| formula | symmetry | system | method | remark | result |
|---|---|---|---|---|---|
| MoNb$_2$Ta$_2$Se$_{10}$ | R3m | - | HISS | - | density of states within about 0.4 eV of the Fermi energy 0.462 states/eV per atom |
| Bi$_2$O$_2$Te | I4/mmm | gadolinium substituting for bismuth, 1 in 10 | r2SCAN | - | density of states within about 0.4 eV of the Fermi energy 0.022 states/eV per atom; spin polarisation of the electronic states near the Fermi level 2.12 %; net μ$_{spin}$ per cell 7 μB; maximum local spin moment 6.933 μB |
| rock-salt GaTe | Fm$\bar{3}$m | zinc substituting for gallium, 1 in 27 | r2SCAN+SOC | doubtful | density of states within about 0.4 eV of the Fermi energy 0.432 states/eV per atom |
| Pd$_4$Zr$_3$ | R$\bar{3}$ | copper substituting for palladium (site 2 of 3), 1 in 16 | r2SCAN+SOC | - | density of states within about 0.4 eV of the Fermi energy 0.698 states/eV per atom |
| ZnZr$_2$O | Cmcm | - | HSE06 | - | density of states within about 0.4 eV of the Fermi energy 0.384 states/eV per atom |
| Mg4Pt2PdAu | R-3m | neutral Au-on-Pt antisite, 32-atom cell | TM | - | density of states within about 0.4 eV of the Fermi energy 0.331 states/eV per atom |
| Pd$_4$YSb$_2$ | P4$_2$/mnm | - | PBEsol | - | density of states within about 0.4 eV of the Fermi energy 0.500 states/eV per atom |
| A15-type V$_3$Ge | - | niobium substituting for germanium, 1 in 8 | PBEsol | - | density of states within about 0.4 eV of the Fermi energy 1.139 states/eV per atom |
| Y9AgPd5Cu3 | Cm | close pair | r2SCAN | - | density of states within about 0.4 eV of the Fermi energy 0.633 states/eV per atom |
| La$_2$MgN$_2$ | I4/mmm | iron substituting for magnesium, 1 in 5 | HSE06 | - | density of states within about 0.4 eV of the Fermi energy 0.244 states/eV per atom; spin polarisation of the electronic states near the Fermi level -2.70 %; net μ$_{spin}$ per cell 2.907 μB; maximum local spin moment 2.894 μB |
| Pd$_4$Ti$_3$ | R$\bar{3}$ | - | r2SCAN+SOC | - | density of states within about 0.4 eV of the Fermi energy 0.971 states/eV per atom |
| Ga$_7$AuLa$_2$ | P$\bar{4}$m2 | neutral gallium vacancy (site 1 of 5), 30-atom cell | HSE06 | - | density of states within about 0.4 eV of the Fermi energy 0.268 states/eV per atom |
| NbMo$_2$VS$_8$ | Cm | neutral molybdenum vacancy (site 2 of 2), 24-atom cell | HSE06+D3(BJ) | doubtful: the cell, or its vacuum, may be too small for this result | density of states within about 0.4 eV of the Fermi energy 0.205 states/eV per atom |
| Ca5Ir3O12 | P-62m | Mn substituting for Ir, 1 in 6 | r2SCAN | doubtful: the cells may be in different spin or electronic states, so their differences needn't come from the stated change | density of states within about 0.4 eV of the Fermi energy 0.277 states/eV per atom |
| TiNbWAl9 | Cm | neutral Al vacancy defect (v(Al)) (next to 8 Al, 1 Nb and 3 Ti), 36-atom simulation cell | HSE06 | - | density of states within about 0.4 eV of the Fermi energy 0.241 states/eV per atom |
| Co2AgAl2 | R3m | - | r2SCAN+rVV10 | doubtful: the run may have ended in a false, metastable or unconverged electronic or spin state | density of states within about 0.4 eV of the Fermi energy 0.592 states/eV per atom; spin polarisation of the electronic states near the Fermi level -43.09 % |